amorphous InGaZnO_x (In/Ga/Zn molar ratio 1/1/2), metal with the most spin at an O vacancy (charge +1) | HSE06 on r2SCAN geometries (remark: not checked against measurements; a learned potential made the glass; the isotropic part lacks core polarization; such forms are almost never the stable ones; most sites may ionize in a larger cell) | isotropic ⁶⁷Zn hyperfine coupling (mean over 4 sites where that is Zn) 284 MHz | isotropic ⁶⁷Zn hyperfine coupling (lowest of 4 sites where that is Zn) 218 MHz | isotropic ⁶⁷Zn hyperfine coupling (highest of 4 sites where that is Zn) 371 MHz | scatter (1σ) of the isotropic ⁶⁷Zn hyperfine coupling (over 4 sites where that is Zn) 65 MHz
a free-standing (-101) film of 8 cation layers cut from monoclinic (P21/c) ZrO2, with 4 H2O taken up on each face per 35 Å² cell | r2SCAN+rVV10 (remark: not checked against measurements; some molecules are loosely bound and turn easily; sensitive to the arrangement of H) | unsigned vacuum potential jump ΔV_vac between opposite faces 0.00 eV | ionisation energy change ΔIE from the bare film (bulk band-edge reference, two-face average) -0.42 eV
ZrH₂⁺ + F dissociation pathway of isolated ZrH₂F⁺ | ωB97M-V//ωB97X-D3(BJ) (remark: not checked against measurements) | dissociation energy at 0 K 6.29 eV
clean Co(0001) surface, O atom (in Cl2MoO; bonded to Mo, and to 2 Co of the surface) of the adsorbed product of the step MoO2Cl2 → MoOCl2* + O*, coverage 1.19 per nm² | r2SCAN ΔSCF on r2SCAN+rVV10 geometries (remark: its lab check passed, but had no case like this; the product may have lower forms) | O 1s core-level binding energy relative to EF (calibrated against one experimental peak) 530.55 eV
wurtzite Al0.75Sc0.25N with Zr on 6.25% of the cation sites and compensating vacancies on 2.08% of the cation sites, (0001) film at +2% biaxial strain, one quasi-random Al32Sc12Zr3N48 cell | PBEsol (remark: the same calculation in r2SCAN+rVV10 missed its lab check) | electronic dielectric constant in the basal plane 5.54 | high-frequency dielectric constant parallel to the c axis 5.99
clean Mo(110) surface, Cl atom (bonded to Si; one of 2 alike) of intact adsorbed Si2Cl6, coverage 0.89 per nm² | r2SCAN on r2SCAN+rVV10 geometries (remark: at best metastable, as a reacted form is lower) | Bader atomic charge q(Cl) in the electronic ground state -0.73 e
(010)-oriented 180° domain boundary in polar orthorhombic HfO₂, space group Pca2_1, with the tetragonal pattern reversed and the polar layers shifted by half a cell, at -2% biaxial strain across the polar axis | r2SCAN+rVV10 (remark: not checked against measurements) | computed electronic band gap (of a single domain, on the supercell's k-mesh) 4.97 eV | computed electronic band gap (with the walls, on the supercell's k-mesh) 4.15 eV | VBM shift relative to a single domain 0.54 eV | conduction band minimum relative to that of a single domain -0.28 eV
α-quartz SiO2(10-10) with 7.6 vicinal silanols per nm², etch step (*O)3SiF + HF(g) + H2O(g) → (*O)2SiF2 + *OH + H2O(g) (HF breaking the Si-O back bond, with H2O as the proton's relay), 1.31 nm² cell | HSE06-D3(BJ)//r2SCAN+rVV10 (remark: not checked against measurements; the reference surface relaxed to a lower form) | pre-reaction coadsorption energy of both molecules, negative when bound -1.35 eV | reaction energy ΔE = E(separated products) − E(separated reactants) 0.22 eV | reaction energy from the separated reactants to the separated products, at the best site found -0.27 eV | energy of reaction from the isolated reactants to the adsorbed products, without desorption -0.24 eV
aqueous-phase [ZrF(OH)₂(H₂O)₄]+, pentagonal bipyramidal, singlet | ωB97M-V/SMD//B3LYP-D4 with no outer waters | WBI of the Zr-F bond 0.68 | Wiberg bond order of the Zr–hydroxide bond 0.85 | lowest Zr–OH2 Wiberg bond index 0.28 | largest Zr–O(water) Wiberg bond index 0.34
*HCN → *CH + *N on Ru(0001) predosed with fluorine to 7.9 atoms nm⁻², 1.02 nm² cell | optB88-vdW//rev-vdW-DF2 (remark: the same calculation in rev-vdW-DF2 missed its lab check on clean surfaces' barriers; the layer rearranges into a higher form than its reference, and a lower one may exist; the barrier may be too low, as DFT didn't follow the whole path; any barrier to entering the layer is left out) | transition-state level on the energy profile, with the gas-phase reactant as zero -0.25 eV
indium gallium zinc oxide (No. 10), W dopant on an In site, with its cations ordered, in its lowest form at each charge | DD-r2SCAN (remark: a doubtful state; its two charges lie on unlike sites or axes; not checked against measurements) | ε(3+/2+) − Ev 2.37 eV | pressure dependence of the (+3/+2) level above EV, d(ET − EV)/dP -43 meV/GPa | pressure dependence of the (+3/+2) level depth below EC, d(EC − ET)/dP 66 meV/GPa
corundum (aluminum(III) oxide), H–Ge defect pair (Hᵢ–Ge_Al), charge -1, C3 symmetry, local vibrational mode: the 2nd highest of 2, a bend or wag of H across its bonds to Ge and Al, 2-fold degenerate | r2SCAN | ω_harm 1198 cm^-1 | harmonic LVM frequency ω after D-for-H substitution at the defect 886 cm^-1
loss of CO from Mo(CO)₂(PF₃) to give Mo(CO)(PF₃) in the gas phase | B2GP-PLYP-D3(BJ)//ωB97X-D3(BJ) (remark: not checked against measurements; a ground state's spin is unsure) | bond dissociation energy (BDE) at 0 K 2.89 eV
O vacancy near the o-Hf₀.₅Zr₀.₅O₂(100)/a-SiO₂ interface, 4.5 Å into the orthorhombic Hf0.5Zr0.5O2 from interface 2, at a site bonded to 1 Hf + 2 Zr | TASK (remark: one site in one model; the same calculation in HSE06 missed its lab check) | U_eff = E(q+1) + E(q−1) − 2E(q) at q = +1 0.72 eV | U_eff = E(q+1) + E(q−1) − 2E(q) at q = 0 1.03 eV | U_eff = E(q+1) + E(q−1) − 2E(q) at q = -1 0.02 eV
perovskite SrTiO3 with 2 Nb for Ti and 1 Sr vacancy in 4 formula units, lowest arrangement found, stress-free, space group C2, pseudocubic axes a ≤ b ≤ c, single domain at 0 K and fixed strain | LDA (remark: the same calculation in r2SCAN+rVV10 missed its lab check; a very soft mode makes the permittivity uncertain along one axis; the cell is polar, so this may be a frozen ferroelectric's response; omits the quantum motion that keeps real SrTiO3 non-polar) | isotropic average of the static dielectric tensor 287 | εs along a 520 | static dielectric constant along b 228 | total (ionic + electronic) dielectric constant in the c direction 116
the reaction IrCl2* + H* → IrCl* + HCl* on Ir(111) | harmonic transition-state theory on r2SCAN+rVV10//rev-vdW-DF2 (remark: the same calculation in rev-vdW-DF2 missed its lab check on barriers) | log10 of the reverse rate constant in s⁻¹ at 300 °C, per site at unit coverages 11.2
gas-phase ion-pair formation e⁻ + AlMe(nBu) → Al(nBu)⁺ + CH3⁻ + e⁻ | r2SCAN-D4//ωB97X-D3(BJ) (remark: not checked against measurements) | thermodynamic energy threshold E_thr at 0 K 9.11 eV
SiCl₃I adsorbed on the Si-terminated (112) surface of tetragonal WSi₂ | detailed balance with unit sticking on optB88-vdW//rev-vdW-DF2 (remark: the same calculation in rev-vdW-DF2 missed its lab check on binding energies) | log10 of the desorption rate constant in s⁻¹ at 200 °C 10.6 | log10 of the desorption rate constant in s⁻¹ at 300 °C 11.6 | log10 of the desorption rate constant in s⁻¹ at 400 °C 12.2
clean Cu(111) surface, reaction HfCl4 → HfCl3* + Cl* at a full inhibitor layer of CF3COOH (bound by CF3COOH → C2O2F3* + ½ H2; 6.1 per nm²), 1.48 nm² cell | r2SCAN+rVV10 (remark: not checked against measurements; the inhibitors move aside, over an unknown barrier; the top may be a constrained point on the way into the layer) | transition-state energy relative to the separated reactants 1.29 eV | Ea from the adsorbed state 1.68 eV | ETS(inhibited) − ETS(uninhibited), each at its best site 2.40 eV
acetone adsorbed on bare TiN(100), coverage 0.86 per nm², intact | rev-vdW-DF2 | shortest bond from adsorbate O to surface Ti 1.83 Å
polar orthorhombic (Pca21) Hf0.5Zr0.5O2 with Si on 6.25% of the cation sites, clamped to the polar phase's (001) plane at -2% biaxial strain, in its own lowest orientation, one quasi-random Hf15Zr15Si2O64 cell | r2SCAN+rVV10 | effective coordination number of oxygen 3.1 | mean bond length around O 2.076 Å
gaseous TiH2, name: titanium dihydride | ωB97M-V//ωB97X-D3(BJ) (remark: not checked against measurements; spin-contaminated) | vertical EA 0.44 eV
NH₃-assisted Si-O hydrolysis step in aqueous etching of SiO₂ (modeled by the Si(OH)₂F-OSi(OH)₃ cluster), 3 further explicit waters, etchant at 1 mol/L, associative path | ωB97M-V/SMD//B3LYP-D4 (remark: this method missed its lab check) | reactant-complex free energy at 25 °C, referenced to the free reactants -4.2 kJ mol⁻¹ | first transition-state free energy referenced to the reactants at infinite separation (silicon–oxygen bond formation, 25 °C) 37.7 kJ mol⁻¹ | Gibbs free energy of the first intermediate (adduct) relative to the separated reactants at 25 °C 34.4 kJ mol⁻¹ | G_rel of the 2nd TS (2 H transfers, T = 25 °C, zero at isolated reactants) 37.9 kJ mol⁻¹ | ΔG(IM2) relative to isolated reactants (adduct, T = 25 °C) -1.5 kJ mol⁻¹ | free energy of the third transition state (Si-O bond breaking) with respect to the isolated reactants at 25 °C 35.0 kJ mol⁻¹
out-diffusion of nitrogen at the (111) face of platinum, the most weakly bound atom of an adsorbed layer of 4.2 N atoms/nm² (2 per cell), with the others left on the surface, from its most stable site up to 2.15 Å deep to that on the surface | RPBE on rescaled rev-vdW-DF2 geometries (remark: not checked against measurements) | overall activation energy (no ZPE) 0.20 eV